An O atom (neighbours In at 2.04 Å (which has 5 O), In at 2.08 Å (6 O), In at 2.10 Å (4 O); 2.67 Å from the defect) at an O vacancy holding one H (charge -1; as H on metal; the missing O was bonded to 2 In and 2 Zn; nearest metals Zn at 1.7 Å, In at 1.9 Å, Zn at 2.2 Å, In at 2.4 Å and Zn at 3.3 Å) in a-InGaZnO (In:Ga:Zn = 3:1:1) was studied in r²SCAN (remark: such values missed their lab check; a learned potential made the glass; it may ionize in a larger cell; metals trap two of the electrons, and in HSE06 such forms are almost never as stable as charge +1), where its ¹⁷O quadrupole coupling C_Q (eQV_zz/h) equals 4.60 MHz and its EFG tensor asymmetry equals 0.52.
The band of the Hf-Cl stretch of Cl bonded to Hf (mixed with the Hf-N stretch of NH2 bonded to Hf and Si; one mode per cell) at the reacting site after the step N-H* + HfCl4 → N-HfCl3* + HCl on amorphous Si₃N₄ surface terminated with 4.3 NH₂ and 4.3 NH groups per nm² (cell covering 1.2 square nanometres) was studied in rev-vdW-DF2 (remark: such values missed their lab check in r2SCAN+rVV10; one small patch, and a learned potential made the glass; the product may have lower forms; less sure, as it couples to atoms that were held), where its harmonic wavenumber equals 363 1/cm.
a near-interface V_W in a-HfO₂/1L WS₂ (3.1 Å inside the 1L-WS₂ from interface 2, site with 6 bonds to S) was studied in HSE06+D3(BJ) (remark: one site in one model; the carrier is trapped on other atoms nearby; not converged with the cell's size; this method missed its lab check), where its +1/-1 CTL referenced to the VBM of amorphous HfO₂ equals 2.05 eV and its E_CBM(a-HfO₂) − ε(+1/-1) equals 3.50 eV.
a CuInP2S6-type monolayer of CuLaP2S6 (in a form with no polar shift, on its own relaxed lattice) was studied in LDA (remark: not checked against measurements), where its ΔE relative to the polar state equals 271.82 meV per 10-atom cell.
Within RPBE on rescaled r²SCAN geometries, a free-standing 0.21 nm thick (11-20) film of Al3Ir (P63/mmc) (1 atomic layer) (remark: this method missed its lab check on elements' work functions; partly reconstructed from the ideal cut) is found to have a work function Φ of 4.57 eV.
cyclo[C(CHCH₂)CHCHCHCH]_ad + O_ad → cyclo[C(CHCH)CHCHCHCH]_ad + OH_ad on the (100) surface of Rh was studied in rev-vdW-DF2 (remark: not checked against measurements), where its reaction energy for separately adsorbed reactants and products equals -0.01 eV.
W on In's site next to a vacancy of Ga in InGaZnO4 (P2/m) (Ga and Zn ordered in rows, charge -1, spin 1/2, on the In site with 6 O at a mean 2.19 Å, about C1 symmetry, nucleus: W with 6 O at 1.80 to 2.10 Å, part of the defect and with the most spin) was studied in PBEsol on HSE06 geometries (remark: transition-metal guests' couplings missed their lab check; sensitive to the k-mesh; much of the isotropic part may be the PAW potential's error; the PAW potential made test molecules' isotropic parts too large; the orbital term is left out, and may be large; the isotropic part lacks core polarization), where its isotropic hyperfine parameter a for ¹⁸³W equals -21.7 MHz.
Within r²SCAN on HSE06 geometries, a nearest-neighbor Lu_Hf–Y_Hf pair in monoclinic hafnium(IV) oxide (charge -1, spin 1/2, about C1 symmetry, nucleus: Hf with 7 O at 2.04 to 2.26 Å, 3.91 Å from the atom with the most spin) (remark: this charge is never the stable one; the isotropic part lacks core polarization) is found to have an isotropic hyperfine coupling constant of ¹⁷⁷Hf of -3.76 MHz and a dipolar ¹⁷⁷Hf hyperfine coupling constant T (A∥ = a_iso + 2T) of -0.07 MHz.
An O atom (neighbours Ga at 1.79 Å (which has 4 O), Zn at 1.93 Å (4 O), Zn at 1.97 Å (4 O)) in amorphous oxide of Ga and Zn in the atomic ratio 1:2 (pristine, quenched model 3, 1 eV broadening, energies calibrated against the measured ZnO peak) was studied in r²SCAN with a full core hole (remark: such values missed their lab check; a learned potential made the glass), where its oxygen K-edge XAS onset (0.25 Mb cross-section threshold) equals 532.09 eV, its absorption-weighted mean photon energy ⟨E⟩ at the O K edge from 528 to 548 eV equals 538.41 eV, its energy of the 1st of 2 peaks in the oxygen K-edge X-ray absorption spectrum equals 535.3 eV and its O K-edge XAS peak position (peak 2 of 2) equals 536.8 eV.
Within RPBE, diffusion of the pair of substitutional P and a vacancy on Al sites along the coincidence interface of Al3Sc(111) with Ta-terminated WC-type TaN(0001) (1:4 lattice match, 0° rotation, strains of -1.6% and -1.6% in TaN) (remark: the same calculation in r2SCAN missed its lab check; an idealized interface) is found to have a segregation energy referenced to the identical defect in bulk Al₃Sc (negative values favor segregation) of -0.08 eV.
Within HSE06, polar orthorhombic (Pca21) ZrO₂ with Ca on 6.25% of the cation sites and Ta on 12.5% of the cation sites (unstressed, disorder represented by a single Zr₂₆Ta₄Ca₂O₆₄ quasirandom cell) (remark: not checked against measurements) is found to have a calculated bandgap energy (counting any defect levels) of 5.23 eV.
Si on Al's site next to Ti on Al's site in wurtzite AlN (P63mc) (charge 0, spin 1, about C1 symmetry, nucleus: Al with 4 N at 1.85 to 1.91 Å, 2.95 Å from the atom with the most spin) was studied in DD-PBE0 on HSE06 geometries (remark: the isotropic part lacks core polarization), where its isotropic ²⁷Al HFCC equals 8.05 MHz and its ²⁷Al dipolar hyperfine coupling b (A∥ = a_iso + 2b) equals 0.40 MHz.